| compound | system | method | remark | result |
|---|---|---|---|---|
| MoOF4 + AlH(CH3)2 → MoH(O)F3 + Al(CH3)2F ligand-exchange transition state in the gas phase | elementary reaction 2 of 2 in the spin-singlet route | ωB97X-V | - | Al-F distance (bond that the reaction forms) 1.75 Å; Al-F Mayer bond order (bond that the reaction forms) 0.71 |
| the gas-phase dissociative ionization e⁻ + ZnEt(vinyl) → ZnEt⁺ + C2H3 + 2 e⁻ | - | CCSD(T)//ωB97X-D3(BJ) | not checked against measurements | thermochemical threshold energy at 0 K 10.48 eV |
| isolated slab with 8 metal-atom layers built from bulk ferroelectric Pca21 ZrO2 in the (101) orientation | polar axis [001], 3 added O (peroxo) per side per 37 Å² cell | r2SCAN+rVV10 | not checked against measurements | mean bond length of peroxide O bound to 3 cations (at the polarization's negative face) 2.19 Å; mean Bader charge of peroxide O bound to 3 cations (at the polarization's negative face) -0.78 e |
| SiCl2CH3* → CH3* + SiCl2* on the Si-terminated (10-11) surface of hexagonal MoSi2 | - | RPBE//rev-vdW-DF2 | not checked against measurements | reaction energy (each species adsorbed separately) -0.18 eV |
| substrate-free 1L 1T-HfSe2 containing an intralayer Hf interstitial | - | r2SCAN+rVV10+SOC | a shallow level, mostly set by the cell's size; depends on the cell's size; the same atoms are lower as another defect; such values missed their lab check | transition level above valence band (+1/0) 0.61 eV; transition level below conduction band (+1/0) 0.17 eV; transition level relative to the vacuum level (+1/0) -5.10 eV |
| aqueous cleavage of the Hf-N bond of Hf(NH2)3-NHHf(NH2)3 (a cluster model of a nitrogen-rich nitride of Hf) by HF2⁻ | 3 additional explicit water molecules, 1 M etchant, pathway in which the metal first binds the incoming group | r2SCAN-D4/SMD//B3LYP-D4 | this method missed its lab check; includes the metal's uptake of water; the metal may hold too few waters; forms with a further bridge, which can be much lower, were left out | Gibbs energy of the fourth transition state relative to the separated reactants (Hf-N breaks, 25 °C) -384.7 kJ/mol; Gibbs energy of the product complex relative to the separated reactants (25 °C) -429.4 kJ/mol |
| single Al adatom at an A-type step on Al(111) with Si in every other edge site | - | DFT-PBEsol | the same calculation in r2SCAN+rVV10 missed its lab check on barriers; the adatom is metastable, as it's lower once it enters or rearranges the surface; the added element's arrangement is assumed | hopping barrier on the upper terrace 0.053 eV; hopping barrier along the step's foot 0.436 eV; barrier for descending the step by a hop, from its upper edge 0.359 eV; Ehrlich-Schwoebel barrier by a hop (descent saddle less terrace saddle) 0.131 eV; barrier for descending the step by exchange, from its upper edge 0.013 eV; Ehrlich-Schwoebel barrier by exchange (descent saddle less terrace saddle) -0.214 eV |
| hydroxylated α-quartz SiO2(0001) with 9.7 geminal silanols per nm² | etch step (*O)2SiF2 + HF(g) → (*O)SiF3 + *OH (HF breaking the Si-O back bond), periodic surface cell, 1.44 nm² in area | r2SCAN+rVV10 | not checked against measurements | adsorption energy before reaction (negative if bound) -0.70 eV; reaction energy (from the separated reactants to the product) -0.19 eV; reaction energy (from the separated reactants to the product, at the best site found) -0.45 eV |
| Ge substituting for one Sc atom at a depth of 4.9 Å in Al/Sc-terminated Al3Sc(111) | - | r2SCAN+rVV10 on rescaled rev-vdW-DF2 geometries | the same calculation in rev-vdW-DF2 missed its lab check on pure metals | substitution energy (Ge taken from solid Ge, Sc returned to solid Sc) 3.38 eV |
| C2H4 on Ir(211) | - | detailed balance with unit sticking on optB88-vdW//rev-vdW-DF2 | the same calculation in rev-vdW-DF2 missed its lab check on binding energies | log10 of the desorption rate constant in s⁻¹ (200 °C) -3.6; log10 of the desorption rate constant in s⁻¹ (300 °C) -0.1; log10 of the desorption rate constant in s⁻¹ (400 °C) 2.3 |
| bare silicon (001) wafer surface, 2×1 reconstructed | reaction SiH4(g) → SiH3* + H* (dissociative adsorption; SiH3 goes to the Sb atom and H to the Si atom) at the two atoms of one dimer (bare Si and bare Sb), slab model with a 2.36 nm² lateral cell | HSE06-D3(BJ)//r2SCAN+rVV10 | not checked against measurements; its electronic state is in doubt | adsorption energy before reaction (negative if bound) -0.28 eV; reaction energy (from the separated reactants to the product, at the best site found) -0.86 eV |
| the aqueous equilibrium [Ge(OH)4] + H3PO4 ⇌ [Ge(H2PO4)(OH)3(H2O)] | ligand, in any protonation state: phosphate | PBE0-D3(BJ)/SMD//B3LYP-D4 with 12 explicit outer waters | not checked against measurements, and ωB97M-V/SMD's mean absolute error on binding constants is 1.8 log units | log10 of the equilibrium constant at 25 °C -3.2 |